First-principles data

CrUF6 (No. 12); r²SCAN+U; electron density of states mass: 5.4 m_e; effective density of conduction states at 300 K: 3.2e+20 per cm³; distance to the next conduction band of its spin: 0.06 eV; distance to the conduction bottom of the other spin: 0.94 eV; hole mass: 5.3 m_e; hole density of states mass: 6.6 m_e
MgMnP2O7 (No. 2); r²SCAN+U; electron density of states mass: 0.52 m_e; effective density of conduction states at 300 K: 9.4e+18 per cm³; distance to the next conduction band of its spin: 0.64 eV; hole mass: 27 m_e; hole density of states mass: 18 m_e; effective density of valence states at 300 K: 2e+21 per cm³
ScO2 (No. 12); r2SCAN; electron density of states mass: 5.2 m_e; effective density of conduction states at 300 K: 3e+20 per cm³; distance to the next conduction band: 0.23 eV; hole mass: 2.7 m_e; hole density of states mass: 5.6 m_e; effective density of valence states at 300 K: 3.4e+20 per cm³
C15H10BrFO (No. 2); r²SCAN+rVV10; electron density of states mass: 5.9 m_e; effective density of conduction states at 300 K: 3.6e+20 per cm³; distance to the next conduction band: 0.49 eV; hole mass: 12 m_e; hole density of states mass: 7.7 m_e; effective density of valence states at 300 K: 5.3e+20 per cm³